PBE0-D3(BJ)//ωB97X-D3(BJ) predicts that gaseous ScMe (name: methylscandium) (remark: not checked against measurements) has an adiabatic ionization energy (AIE) of 6.08 eV, an EA_vert of 0.55 eV, an adiabatic electron affinity EA_ad of 0.65 eV and a VDE of the anion of 0.74 eV. PBEsol + Boltzmann transport with a constant relaxation time predicts that NiAs-type palladium antimonide (r2SCAN-relaxed structure) (remark: the same calculation in r2SCAN missed its lab check on Hall coefficients for a constant mean free path) has a weak-field ordinary Hall coefficient at 295 K with the magnetic field along the a axis of -0.208 ×10⁻¹⁰ m³/C, an ordinary part of the weak-field Hall coefficient at 295 K for H//c (R_H < 0 if electron-like) of -1.16 ×10⁻¹⁰ m³/C and an ordinary Hall coefficient R_0 in the weak-field limit at 295 K, averaged over directions (negative for electron-like carriers) of -0.526 ×10⁻¹⁰ m³/C.